Simulation summary

With r2SCAN, we obtain for UVP (space group Pnma) an E_f of -0.9 eV atom⁻¹. With r2SCAN, we obtain for BaBeUN₃ (space group P2₁/m) an E_f of -1.4 eV atom⁻¹. With r2SCAN, we obtain for LiPdGaO4 (space group Imma) an E_f of -1.5 eV atom⁻¹. With r²SCAN+rVV10, we obtain for KTlSrCl₆ (space group P-31c) an E_f of -1.9 eV atom⁻¹. Calculations on C₁₂H₁₀BrN₃O₂S (space group P-1) with r²SCAN+rVV10 yield an E_f of -0.1 eV atom⁻¹. With r2SCAN, we obtain for Li₃AlBi₂ (space group Ibam) an E_f of -0.4 eV atom⁻¹. Calculations on RuIr₂ (space group I4/mmm) with r2SCAN yield an E_f of 0.0 eV atom⁻¹. Calculations on Sc₃Cu₈ (space group C2/m) with r2SCAN yield an E_f of -0.2 eV atom⁻¹. Calculations on Sc₃TaCo₄ (space group Pmmm) with r2SCAN yield an E_f of -0.3 eV atom⁻¹. With r2SCAN, we obtain for La2NiIrZn4 (space group Amm2) an E_f of -0.5 eV atom⁻¹. Calculations on BaMg₂InSi (space group I4mm) with r2SCAN yield an E_f of -0.4 eV atom⁻¹. With r2SCAN, we obtain for BaMg₂Pb₂ (space group P4/nmm) an E_f of -0.5 eV atom⁻¹.